Simulation summary

compound & case & theory & remark & result \\
\hline
an isolated pair of neutral Ca and Sc atoms & lowest electronic state found, relative to the separate atoms & scalar-relativistic r2SCAN & not checked against measurements & pair interaction energy at an interatomic distance of 0.5 Å 894.4 eV; pair interaction energy at an interatomic distance of 0.6 Å 536.1 eV; pair interaction energy at an interatomic distance of 0.7 Å 327.5 eV; pair interaction energy at an interatomic distance of 0.8 Å 197.8 eV; pair interaction energy at an interatomic distance of 0.9 Å 125.2 eV; pair interaction energy at an interatomic distance of 1 Å 84.53 eV \\
pristine Mo(110) & reaction Mo(NtBu)2(NMe2)2 → Mo(NtBu)2(NMe2)* + NMe2* (Mo(NtBu)2(NMe2)2 = bis(tert-butylimido)bis(dimethylamido)molybdenum) at a full inhibitor layer of butanethiol (bound by BuSH → C4H9S* + ½ H2; 5.9 per nm²), 1.54 nm² supercell, gas pressure 10 Pa & transition-state theory on optB88-vdW//r2SCAN+rVV10 & not checked against measurements; a surface atom is drawn up, over an unknown barrier; from a constrained structure, not a true saddle; its electronic state is in doubt; the top may be a constrained point on the way into the layer; with estimated vibrations & activation energy for reaction out of the adsorbed state from the Arrhenius equation at 250 °C 7.64 eV; log k (base 10, k in s⁻¹) for the surface reaction from the adsorbed state at 250 °C -64.1; decadic logarithm of the reaction probability per incident molecule at 250 °C -76.2 \\
gas-phase dissociation Si(SiMe3)Cl3 → Si(SiMe3)Cl2 + Cl & - & ωB97M-V//ωB97X-D3(BJ) & not checked against measurements & bond dissociation energy D_0 4.68 eV \\
polar orthorhombic (Pca21) ZrO2 with La on 12.5% of the cation sites and compensating vacancies on 3.12% of the O sites & stress-free, one quasi-random Zr28La4O62 cell & HSE06 on r2SCAN+rVV10 geometries & not checked against measurements; the polar phase is strongly distorted & calculated energy gap (counting any defect levels) 5.16 eV \\
initially bare wurtzite ZnO(10-10), after adsorbing 0.7 HBr per nm² & 1.34 nm² cell & r2SCAN+rVV10 & - & change in the vacuum level from the unmodified surface, with potentials aligned deep in the slab 0.11 eV \\
free-standing SnO monolayer with an O adatom & - & HSE06 & one charge is never the lowest in HSE06 (negative U); such values missed their lab check & ε(0/−1) − E$_v$ 2.86 eV; E$_c$ − ε(0/−1) 1.13 eV; absolute (0/-1) transition level (vacuum level = 0) -3.24 eV; ε(−1/−2) − E$_v$ 2.33 eV; E$_c$ − ε(−1/−2) 1.66 eV; absolute (-1/-2) transition level (vacuum level = 0) -3.77 eV \\
InGaZnO$_4$ in the amorphous state & O vacancy (charge +1; the missing O was bonded to 1 Ga and 2 Zn; nearest metals Zn at 1.8 Å, Zn at 2.6 Å, Ga at 3.5 Å, Zn at 3.6 Å and Zn at 3.6 Å) & HSE06 on r2SCAN geometries & not checked against measurements; a learned potential made the glass; it may ionize in a larger cell; this form is never the stable one in HSE06 & standard deviation of the complete electron paramagnetic resonance line shape from hyperfine coupling to indium, gallium and hydrogen nuclei 7.0 mT; residual In, Ga and H hyperfine-induced ESR width without the dominant nucleus (SD of the full spectrum about its centre) 5.8 mT; spin participation ratio (as a fraction of a cell of about 170 atoms) 0.027 \\
perovskite-type BaTiO$_3$ in which magnesium replaces 1 of the barium atoms in 8 formula units & P4mm phase, no external stress, a ≤ b ≤ c in pseudocubic notation & LDA & the same calculation in PBEsol on the r2SCAN+rVV10 structure missed its lab check & electronic contribution to the permittivity along a 6.20; optical dielectric constant along the b axis 6.20; c-axis electronic dielectric constant 5.59 \\
gaseous GeOI⁻ & singlet, anion of: iodooxogermanium & ωB97X-D3(BJ) & - & internuclear separation R(Ge–O) 1.653 Å; internuclear separation R(Ge–I) 2.836 Å; angle I-Ge-O 107 ° \\
gaseous Zr(NMe2) & name: (dimethylamido)zirconium & ωB97M-V//ωB97X-D3(BJ) & - & Zr 4d component of the MO hosting the attached electron after geometry relaxation of the anion 97 %; root-mean-square (RMS) radius of the orbital occupied by the extra electron in the geometry-optimized anion 1.5 Å \\
titanium incorporated at one Si lattice site 2.5 Å beneath the Si-terminated (112) surface of WSi$_2$ (tetragonal) & - & rev-vdW-DF2 & this method missed its lab check on pure metals & ΔE$_{sub}$ (Ti from Ti(s), Si to Si(s)) 0.14 eV; seg. energy (ref. like site at depth 4.4 Å, negative favors this site) -0.41 eV \\
In–O hydrolysis (cluster: InF$_2$(H$_2$O)-OIn(OH)$_2$(H$_2$O), model for: In$_2$O$_3$, reagent and solvent: water) & hydrolysis in pure water, 3 additional explicit water molecules & LC-ωPBE-D3(BJ)/SMD//B3LYP-D4 & this method missed its lab check; the change with temperature is unreliable; the metal has fewer neighbors than in many solids, so may react far more easily than its film; the metal may hold too few waters; ωB97M-V's barriers on metals are below measured ones; forms with a further bridge, which can be much lower, were left out & decadic logarithm of the Eyring–Polanyi rate per bond in s⁻¹ at 80 °C in neat water 5.6; decadic logarithm of the Eyring–Polanyi rate per bond in s⁻¹ at 160 °C in neat water 6.8 \\